First-principles data

HfS2SnTe2 (P-3m1), neutral Sn monovacancy, calculated in a cell of 24 atoms by rVV10 → mean radial displacement of the defect's first coordination shell (positive outward) -0.291 Å, displacement d_max of the most displaced host atom 1.654 Å
S5SeZn6 (Cm), neutral S monovacancy (site 1 of 5), calculated in a cell of 36 atoms by DFT-HSE06 → mean radial displacement of the defect's first coordination shell (positive outward) -0.149 Å, displacement d_max of the most displaced host atom 0.667 Å
Sr2CdAs2 (Cmc21), neutral As vacancy (8-fold site), 30-atom cell by DFT-r2SCAN → mean radial displacement of the defect's first coordination shell (positive outward) -0.005 Å, displacement d_max of the most displaced host atom 0.364 Å
Ba2Ga3Si (Fmmm), neutral Ga-on-Si antisite, 24-atom cell by DFT-r2SCAN → mean radial displacement of the defect's first coordination shell (positive outward) 0.009 Å, displacement d_max of the most displaced host atom 0.029 Å
ordered Zr0.125Ti0.875N (Cmmm), neutral Ti monovacancy (site 2 of 4), calculated in a cell of 32 atoms by DFT-r2SCAN → mean radial displacement of the defect's first coordination shell (positive outward) 0.059 Å, displacement d_max of the most displaced host atom 0.103 Å
Au3Pd (Pmm2), neutral Pd-on-Au antisite (site 2 of 3), calculated in a cell of 32 atoms by DFT-r2SCAN → mean radial displacement of the defect's first coordination shell (positive outward) -0.018 Å, displacement d_max of the most displaced host atom 0.028 Å
NbS2Se6W3 (Imm2), neutral W monovacancy (next to 6 Se), calculated in a cell of 24 atoms by r²SCAN+rVV10 → mean radial displacement of the defect's first coordination shell (positive outward) 0.017 Å, displacement d_max of the most displaced host atom 0.486 Å
Sc2In3GaN6 (P3m1), neutral Ga-on-Sc antisite (site 1 of 2), 36-atom cell by DFT-HSE06 → mean radial displacement of the defect's first coordination shell (positive outward) -0.057 Å, displacement d_max of the most displaced host atom 0.078 Å
Sr2Ir4ZnSn3 (P-4m2), neutral Sn vacancy (4-fold site), 30-atom cell by DFT-r2SCAN → mean radial displacement of the defect's first coordination shell (positive outward) -0.944 Å, displacement d_max of the most displaced host atom 0.946 Å
Pt7Ge (Fm-3m), neutral Ge-on-Pt antisite (next to 12 Pt), 32-atom cell by DFT-r2SCAN → mean radial displacement of the defect's first coordination shell (positive outward) -0.029 Å, displacement d_max of the most displaced host atom 0.029 Å
RuIr3O8 (R-3), neutral Ru-on-Ir antisite, 24-atom cell by DFT-r2SCAN → mean radial displacement of the defect's first coordination shell (positive outward) -0.006 Å, displacement d_max of the most displaced host atom 0.010 Å
Rh3SiY2 (R-3m), neutral Y-on-Rh antisite, calculated in a cell of 24 atoms by DFT-r2SCAN → mean radial displacement of the defect's first coordination shell (positive outward) 0.105 Å, displacement d_max of the most displaced host atom 0.218 Å
Cr3V13 (Amm2), neutral vanadium-on-Cr antisite (next to 1 Cr and 7 V), calculated in a cell of 32 atoms by DFT-r2SCAN → mean radial displacement of the defect's first coordination shell (positive outward) 0.036 Å, displacement d_max of the most displaced host atom 0.050 Å
Al5NbNi4 (P4/mmm), neutral Nb monovacancy, calculated in a cell of 40 atoms by DFT-r2SCAN → mean radial displacement of the defect's first coordination shell (positive outward) -0.051 Å, displacement d_max of the most displaced host atom 0.081 Å
PtSeTe (P-3m1), neutral Se-on-Pt antisite (next to 3 Se and 3 Te), calculated in a cell of 36 atoms by r²SCAN+D3(BJ) → mean radial displacement of the defect's first coordination shell (positive outward) 0.166 Å, displacement d_max of the most displaced host atom 0.218 Å
In2NiY6 (P-62m), neutral Y monovacancy (14-fold site), calculated in a cell of 27 atoms by DFT-r2SCAN (remark: doubtful: the result may have an error that comes from the set-up or the analysis) → mean radial displacement of the defect's first coordination shell (positive outward) -0.207 Å